DFT results

tetragonal AlCoY2 (110) surface (space group P4/mmm), 9.6 Å film / DFT (PBEsol) / surface energy: 1.3 J/m²
orthorhombic LiCs2Sb (010) surface (space group Cmcm), 8.7 Å film / PET-OMat-S (machine-learned potential) / surface energy: 0.2 J/m²
monoclinic Zn9Sc2Ca (100) surface (space group C2/m), 8.5 Å film / HISS (remark: doubtful: it includes the strain energy of another functional's geometry) / surface energy: 1.3 J/m²
tetragonal ordered CoGa0.8Al0.2 (101) surface (space group P4/mmm), 11.1 Å film / DFT (r2SCAN) (remark: doubtful) / surface energy: 2.1 J/m²
BeZnSn2As4 (space group I-42m), (100) surface, 14.4 Å film / PET-MAD-S 1.6 (machine-learned potential) / surface energy: 1.0 J/m²
orthorhombic ordered In0.4Ga0.6As0.2Sb0.8 (010) surface (space group Imm2), 6.6 Å film / DFT (PBEsol) / surface energy: 0.6 J/m²
rhombohedral Bi2ScCa (11-20) surface (space group R-3m), 12.7 Å film / hybrid DFT (HSE06) (remark: doubtful: it includes the strain energy of another functional's geometry) / surface energy: 0.5 J/m²
Sc3Ir2Sn (space group P4/mmm), (110) surface, 8.8 Å film / HISS+SOC (remark: doubtful: it includes the strain energy of another functional's geometry) / surface energy: 1.7 J/m²
tetragonal InAgAu (110) surface (space group I4mm), 12.6 Å film / MACE-MPA-0 (machine-learned potential) / surface energy: 0.4 J/m²
rhombohedral ordered Cd0.5Zn0.5S0.75Se0.25 (11-20) surface (space group R3m), 8.0 Å film / r2SCAN+D4 / surface energy: 0.5 J/m²
AlBNP (space group P3m1), (11-20) surface, 6.3 Å film / TPSS (remark: doubtful: it includes the strain energy of another functional's geometry) / surface energy: 1.3 J/m²
Hf5C4N (space group Immm), (010) surface, 4.6 Å film / DFT (r2SCAN) / surface energy: 2.0 J/m²
tetragonal BiTi2Hf2Sb (100) surface (space group I4mm), 4.0 Å film / hybrid DFT (HSE06) (remark: doubtful: it includes the strain energy of another functional's geometry) / surface energy: 1.6 J/m²
monoclinic lanthanum(III) selenide (110) surface (space group P21/m), 11.3 Å film / DFT (PBEsol) / surface energy: 0.6 J/m²
monoclinic Ga2TiF8 (010) surface (space group C2/m), 6.9 Å film / HISS+SOC (remark: doubtful: it includes the strain energy of another functional's geometry) / surface energy: 0.2 J/m²
tetragonal Cu8Si (110) surface (space group I4/mmm), 16.0 Å film / PET-OMat-S (machine-learned potential) / surface energy: 1.6 J/m²
tetragonal Ni2PdSc3 (101) surface (space group P4/mmm), 12.0 Å film / rMS-RPBEl (remark: doubtful: it includes the strain energy of another functional's geometry) / surface energy: 1.8 J/m²
Ti3FeIr2 (space group P4/mmm), (110) surface, 10.3 Å film / DFT (PBEsol) / surface energy: 2.5 J/m²
tetragonal Sn2Au2Ba (100) surface (space group P4/nmm), 7.1 Å film / PET-OMat-S (machine-learned potential) / surface energy: 0.6 J/m²
trigonal ordered Sn0.5Ge1.5C (11-20) surface (space group P3m1), 7.2 Å film / hybrid DFT (HSE06) (remark: doubtful: it includes the strain energy of another functional's geometry) / surface energy: 1.0 J/m²
rhombohedral CuBa (11-20) surface (space group R-3m), 8.7 Å film / DFT (r2SCAN) / surface energy: 0.5 J/m²
HgGa4P4Se (space group R3m), (11-20) surface, 3.9 Å film / r2SCAN+SOC (remark: doubtful: it includes the strain energy of another functional's geometry) / surface energy: 0.5 J/m²
monoclinic Ga2Sr2Ge (010) surface (space group C2/m), 8.4 Å film / DFT (r2SCAN) / surface energy: 0.8 J/m²
cubic ZnCoRuTa (110) surface (space group F-43m), 12.7 Å film / hybrid DFT (HSE06) (remark: doubtful: it includes the strain energy of another functional's geometry) / surface energy: 2.9 J/m²
Mg6InGa5 (space group C2/m), (010) surface, 6.4 Å film / HSEsol (remark: doubtful: it includes the strain energy of another functional's geometry) / surface energy: 0.8 J/m²
cubic IrYCa (110) surface (space group F-43m), 7.1 Å film / DFT (r2SCAN) / surface energy: 1.0 J/m²
orthorhombic AlPtSc (001) surface (space group Pnma), 7.5 Å film / DFT (r2SCAN) / surface energy: 1.7 J/m²
monoclinic TiCuTlTe3 (010) surface (space group P21/m), 3.9 Å film / DFT (r2SCAN) / surface energy: 0.2 J/m²
monoclinic Mo6WNb2 (100) surface (space group C2/m), 18.2 Å film / MACE-MPA-0 (machine-learned potential) / surface energy: 3.2 J/m²
trigonal Pd2IrMg6 (10-10) surface (space group P-3m1), 7.9 Å film / r2SCAN+SOC / surface energy: 1.2 J/m²
rhombohedral W3Ti2 (0001) surface (space group R-3m), 9.1 Å film / DFT (PBEsol) / surface energy: 2.8 J/m²
Ti2V3C4 (space group C2/m), (001) surface, 6.3 Å film / DFT (r2SCAN) / surface energy: 2.4 J/m²